With r2SCAN meta-GGA, we obtain for HfTaZn4 [F-43m] a small-sphere absorption in water over the 400–700 nm range of 17 μm²/μm³ and a small-sphere absorption in water over the 700–1350 nm range of 5.1 μm²/μm³.
With r2SCAN meta-GGA, we obtain for Ti2WZn [P4/mmm] a ρλ along the worst axis of 12.4 ×10⁻¹⁶ Ω m².
With r2SCAN meta-GGA, we obtain for the Mössbauer hyperfine parameters of 151Eu in Eu5I3O10Se2 [C2/m] a mean IS (vs. EuF3) of -0.5 mm/s.
Calculations on AsBi2Sc2Sr2 [I4/mmm] with r2SCAN+rVV10 yield an average net Bader charge per Sr atom of 1.38 e, an average net Bader charge per Sc atom of 1.51 e, an average net Bader charge per Bi atom of -1.88 e and an average net Bader charge per As atom of -2.02 e.
With r2SCAN+rVV10, we obtain for SeSiTe2Y4 [P2/m] a reflectance at 450 nm of 28 %, a reflectance at 550 nm of 31 %, a reflectance at 633 nm of 32 % and a reflectance at 650 nm of 31 %.
Calculations on In7Te10 [R32] with r2SCAN+rVV10 yield an electron effective mass mn* (density of states) of 1.3 m_e, an effective DOS Nc (T = 300 K) of 3.5e+19 cm⁻³, an energy separation between the two lowest conduction bands of 0.02 eV, a hole eff. mass of 2.7 m_e, a hole DOS effective mass of 5.5 m_e and an effective density of states at the valence band edge at 300 K of 3.2e+20 cm⁻³.
With r2SCAN meta-GGA, we obtain for Fe2RhTi3 [P4/mmm] a reflectance at 450 nm of 48 %, a reflectance at 550 nm of 50 %, a reflectance at 633 nm of 56 % and a reflectance at 650 nm of 57 %.
With r2SCAN+U+rVV10, we obtain for AlBr6Fe [Cm] a shortest Al–Br bond length of 2.24 Å and a shortest Fe–Br bond length of 2.27 Å.
Calculations on tetragonal scheelite BiO4V [I41/a] with r2SCAN meta-GGA yield an electron occupation of the 2p subshell per oxygen atom of 4.8 and a centroid of the occupied O 2p PDOS (E_VBM = 0) of -2.72 eV.
Calculations on PdPtZn6 [Fmmm] with r2SCAN meta-GGA yield an interband contribution to ε2 at 0.5 eV of 62, an interband contribution to ε2 at 0.75 eV of 48, an interband contribution to ε2 at 1 eV of 42, an interband contribution to ε2 at 1.25 eV of 31, an interband contribution to ε2 at 1.5 eV of 22 and an interband contribution to ε2 at 2 eV of 13.
With r2SCAN meta-GGA, we obtain for CsAcTiO4 [P21/m] a main component Vzz of the EFG tensor at Cs of 4.84 ×10²¹ V/m², an electric field gradient asymmetry η at the cesium nucleus of 0.67, a size of the Cs NMR quadrupolar coupling CQ of 0.401 MHz, a position of the highest-frequency peak in the cesium NQR spectrum of 0.082 MHz, a main component Vzz of the EFG tensor at Ac of 24.6 ×10²¹ V/m² and an electric field gradient asymmetry η at the actinium nucleus of 0.80.
With r2SCAN+U, we obtain for BaNbO8V2 [P-3m1] an atomic volume of 16 A^3/atom.
Calculations on BiScTe4Tl2 [P2/m] with r2SCAN+rVV10 yield a heat of formation of -0.7 eV atom⁻¹.
With r2SCAN meta-GGA, we obtain for Cl8Li5Sc [Cmmm] an average atomic basin volume of lithium from Bader analysis of 3.7 Å³, an average atomic basin volume of scandium from Bader analysis of 9.4 Å³ and an average atomic basin volume of chlorine from Bader analysis of 30.9 Å³.
Calculations on As2Co8O16Te [P21/c] with r2SCAN+U yield a shortest As–O bond length of 1.68 Å, a shortest Te–O bond length of 1.93 Å and a shortest Co–O bond length of 1.96 Å.
Calculations on KMoNaO4 [P21/m] with r2SCAN meta-GGA yield a hole mass along the b-axis of 2.4 m_e.
With r2SCAN meta-GGA, we obtain for Sr2Al2GeO7 [P21] an electron effective mass along b of 0.44 m_e, a me* (10° from [001]) of 0.45 m_e and an effective mass of electrons at an angle of 10° to the normal of the (100) plane of 0.47 m_e.
With r2SCAN+rVV10, we obtain for C10H12Br4Cl2CuN2O [P-1] an E above hull of 200 meV per atom, an energy of cohesion of 4.33 eV atom⁻¹ and a D_calc of 2.43 g/cm3.
With r2SCAN meta-GGA, we obtain for Cu2P3Sc2 [C2/m] a color coordinate L* of 75, a redness (a*) of 0.00, a yellowness (b*) of 4 and a CIE 1976 a,b chroma of 4.
Calculations on Co2GeHf [Cmcm] with r2SCAN meta-GGA yield an electron occupation of the 4p subshell per germanium atom of 3.2 and a centroid of the occupied Ge 4p PDOS (E_VBM = 0) of -4.16 eV.
With r2SCAN+rVV10, we obtain for Ag2PbOsCl8 [P2/m] a shortest Os–Cl bond length of 2.31 Å, a shortest Ag–Cl bond length of 2.63 Å and a shortest Pb–Cl bond length of 2.87 Å.
With r2SCAN meta-GGA, we obtain for Ti2NiIr [Fm-3m] (remark: elastically unstable) an elastic stiffness C11 of 204 GPa, an elastic stiffness C12 of 210 GPa and an elastic stiffness C44 of 81.5 GPa.
With r2SCAN meta-GGA, we obtain for CHf2Zn2 [R-3m] an average atomic basin volume of hafnium from Bader analysis of 14.4 Å³, an average atomic basin volume of zinc from Bader analysis of 19.3 Å³ and an average atomic basin volume of carbon from Bader analysis of 13.1 Å³.
Calculations on AlGe4Ni3Y2 [P-4m2] with r2SCAN meta-GGA yield an electron occupation of the 4d subshell per yttrium atom of 2.2, a normalized first moment of the occupied Y 4d projected density of states about EF of -2.96 eV, an electron occupation of the 3d subshell per nickel atom of 8.9, a normalized first moment of the occupied Ni 3d projected density of states about EF of -2.24 eV, an electron occupation of the 3p subshell per aluminum atom of 2.2 and a normalized first moment of the occupied Al 3p projected density of states about EF of -4.79 eV.